Computed values

Ga2AlP2N (I-4m2) was studied in PET-OMAD-S (machine-learned potential), where its bulk modulus equals 103 GPa.
Pd5PtSn2 intermetallic (No. 139) was studied in PBEsol, where its bulk modulus equals 188 GPa.
ZrAuIn intermetallic (No. 216) (-2.25% biaxial strain in the (111) plane) was studied in PET-OMat-S (machine-learned potential), where its energy relative to the unstrained cell equals 14.24 meV/atom and its mean in-plane stress, positive in tension equals -4.585 GPa.
Within HISS, ordered Mg0.5Zn0.5Te (No. 31) is found to have a calculated smallest direct gap of 3.028 eV.